DFT results

When amorphous Co$_{55}$B$_{19}$P$_{18}$Zr$_8$ alloy is calculated with r2SCAN (remark: a learned potential made the glass; this method failed its lab check), the κ$_{lat}$ at T = 300 K is 0.72 W/m-K.

When a-Ge$_{40}$Se$_{60}$ is calculated with r²SCAN+rVV10 (remark: a learned potential made the glass; its conductivities tend to be high), the minimum thermal conductivity at 300 K (Cahill-Pohl model) is 0.31 W/m-K, the Cahill-Pohl minimum thermal conductivity at high temperature is 0.32 W/m-K, the speed of sound (longitudinal) is 2.52 km s⁻¹ and the shear wave speed is 1.40 km s⁻¹.

We ran r²SCAN+rVV10 on a-Te$_{54}$S$_{39}$Ge$_7$ (remark: a learned potential made the glass; this method failed its lab check; its conductivities tend to be low) and found that its Allen–Feldman thermal conductivity κ$_{AF}$ at 300 K is 0.141 W/m-K and its thermal diffusivity at 300 K is 0.115 mm²/s.

We ran r2SCAN on a-ZrO$_2$-Al$_2$O$_3$-Ta$_2$O$_5$-Y$_2$O$_3$ (molar ratio 76.5:9.9:8.6:4.9) (remark: a learned potential made the glass) and found that its low-frequency dielectric constant is 20.068.

We ran r²SCAN with HSE06's shift on a-Te$_{66}$Sb$_{34}$ (remark: a learned potential made the glass; this method failed a lab check: Tauc gap, between like materials) and found that its calculated Tauc optical gap is 0.700 eV.

We ran r²SCAN+rVV10 on a-Se$_{68}$Ge$_{16}$Sb$_{16}$ (remark: a learned potential made the glass; this method failed its lab check; its conductivities tend to be low) and found that its 100 K thermal conductivity by the Allen-Feldman (AF) method is 0.124 W/m-K, its 150 K thermal conductivity by the Allen-Feldman (AF) method is 0.131 W/m-K, its 200 K thermal conductivity by the Allen-Feldman (AF) method is 0.134 W/m-K, its 250 K thermal conductivity by the Allen-Feldman (AF) method is 0.135 W/m-K, its 400 K thermal conductivity by the Allen-Feldman (AF) method is 0.137 W/m-K and its 500 K thermal conductivity by the Allen-Feldman (AF) method is 0.138 W/m-K.

We ran r²SCAN+rVV10 on amorphous Hf31La24Sr24Al21 oxide (remark: a learned potential made the glass) and found that its electronic contribution to the dielectric constant is 3.64 and its ε$_s$ is 17.8.

When amorphous Ge22Si9Sb5Te64 is calculated with r²SCAN with HSE06's shift (remark: a learned potential made the glass), the refractive index (1550 nm) is 4.206.